orthorhombic PdPt3Si2 [Amm2] (+1% biaxial strain in the (010) plane) was studied in DFT (PBEsol), where its density of states within about 0.4 eV of the Fermi energy equals 0.187 states/eV per atom, its E(ε) − E(0) equals 1.580 meV per atom and its mean in-plane normal stress in the tension-positive convention equals 1.612 GPa.